Calculated properties

r²SCAN on r²SCAN+rVV10 geometries gives a freestanding anatase (I41/amd) TiO2 (101) slab with 6 cation layers (2×1 cell, bare, doped with 1 Al for Ti and 1 interstitial H per 39 Å² cell, dopants in the second cation layer) (remark: the same calculation in r2SCAN+rVV10 missed its lab check) an Al segregation energy with respect to the middle of the slab (negative values favor segregation) of -0.096 eV per Al.

r²SCAN on r²SCAN+rVV10 geometries gives a free-standing (0001) film of 7 cation layers cut from wurtzite (P63mc) GaN (2×2 cell, with 3 × (OH⁻ added on the positive face and H⁺ added on the negative face), doped with 1 Al for Ga per 35 Å² cell, dopants in the outermost cation layer at the polarization's positive face) (remark: the same calculation in r2SCAN+rVV10 missed its lab check) an Al segregation energy with respect to the middle of the slab (negative values favor segregation) of -0.504 eV per Al.

r²SCAN on r²SCAN+rVV10 geometries gives a free-standing rutile (P42/mnm) GeO2(110) slab with 6 cation layers (2×1 cell, bare, doped with 2 Al for Ge and 1 O vacancy per 36 Å² cell, dopants in the second cation layer) (remark: the same calculation in r2SCAN+rVV10 missed its lab check) an Al segregation energy with respect to the middle of the slab (negative values favor segregation) of -0.155 eV per Al.